Q: What does r2SCAN ΔSCF give for a H–Zn defect pair (H_i–Zn_Ga) in InGaZnO4 (space group No. 10) (Ga and Zn ordered in rows, charge 0, atom: O with 1 H at 0.97 Å and 3 Zn at 2.00 to 2.10 Å, 1.0 Å from the defect) (remark: such values missed their lab check)?
A: The O 1s BE shift referenced to the same crystallographic site in the pristine host is 1.36 eV, the O 1s BE shift referenced to the mean over O sites in the pristine host is 1.43 eV, the initial-state O 1s binding-energy shift with respect to the corresponding site in the pristine crystal is 0.76 eV and the ΔEB(O 1s) due to final-state effects (vs. the same site in the pristine host) is 0.60 eV.

Q: What does r2SCAN ΔSCF give for an O atom (of a hydroxyl; neighbours Ga at 1.98 Å (which has 4 O), Zn at 2.26 Å (5 O), In at 2.28 Å (6 O); H at 1.016 Å; 1.02 Å from the defect) at interstitial H (charge +1; as a hydroxyl; nearest metals Ga at 2.3 Å, Zn at 2.5 Å, In at 2.7 Å, Ga at 2.7 Å and Zn at 2.8 Å) in amorphous indium gallium zinc oxide with an atomic ratio of In:Ga:Zn = 2:1:1 (remark: a learned potential made the glass; without the cell's charged background, about 0.2 eV higher per unit of positive charge)?
A: The core-electron binding energy shift ΔCEBE of O 1s from the O mean in the defect-free film is 1.42 eV.

Q: What does HSE06 ΔSCF on r2SCAN+rVV10 geometries give for an O atom (in O3; bonded to O, and to Si of the surface) of reacted O3 (turned into CH3O3 (with CH3 from the slab, on Si)) on (101)-oriented α-cristobalite SiO2 with surface concentrations of 2.4 × 10¹⁴ OSi(CH3)3/cm² and 2.4 × 10¹⁴ OH/cm² (adsorption density 0.61 nm⁻²) (remark: not checked against measurements; one of several forms of this termination; other products may be lower; less sure, as electrons probably drifted into a level that the hole pulls down)?
A: The chemical shift ΔEb of the oxygen 1s binding energy relative to oxygen bonded to oxygen in O3 vapour is -3.94 eV.

Q: What does PBEsol ΔSCF on HSE06 geometries give for an O atom (bonded to 2 Ga at 1.79 to 2.01 Å and 1 Zn at 1.95 Å; 3.5 Å from the defect's centre; 1.5 Å into the amorphous In3GaZn2O8 from the interface) at an O vacancy (charge +2; 0.1 Å into the amorphous In3GaZn2O8 from the interface) in a stack of amorphous Al2O3 on amorphous In3GaZn2O8 (remark: atoms' shifts narrowly missed their lab check; one small model of the interface; includes a wider rearrangement of the stack; atoms move off their sites)?
A: The defect-induced shift in the O 1s binding energy of the same atom is 0.99 eV, the contribution of initial-state effects to the oxygen 1s XPS shift compared with the same atom without the defect is 1.06 eV and the final-state component of the O 1s CLS vs. the same atom in the defect-free cell is -0.07 eV.

Q: What does PBEsol ΔSCF on HSE06 geometries give for an O atom (bonded to 2 Si at 1.65 to 1.66 Å with an angle of 139°; 2.6 Å from the defect's centre; 2.9 Å into the amorphous SiO2 from the Si0.75Ge0.25/SiO2 interface at the channel's upper face) at an O vacancy (charge 0; 2.2 Å into the amorphous SiO2 from the Si0.75Ge0.25/SiO2 interface at the channel's upper face) in a stack of HfO2/SiO2/Si0.75Ge0.25(001) (channel strained to Si) (remark: atoms' shifts narrowly missed their lab check; one small model of the interface; the alloy is an ordered stand-in)?
A: The EB(O 1s) − mean EB(O 1s, interior of defect-free a-SiO2 on the upper channel face) is -0.37 eV, the initial-state part of the O 1s shift (relative to the mean line inside the amorphous SiO2 on the channel's upper face without the defect) is -0.13 eV and the final-state (screening) part of the O 1s shift (relative to the mean line inside the amorphous SiO2 on the channel's upper face without the defect) is -0.24 eV.